First-principles data

ωB97X-D3(BJ) gives gaseous BMe3(OMe2)⁺ (doublet, cation of: (dimethyl ether)trimethylboron) a smallest boron–carbon internuclear separation (central atom to ligand) of 1.573 angstrom, a longest centre–ligand distance r_max(B–C) of 2.146 angstrom, a B–O interatomic distance of 1.513 angstrom, a minimum C-B-C angle of 99 deg, a maximum C–B–C valence angle of 124 deg and a minimum C-B-O angle of 99 deg.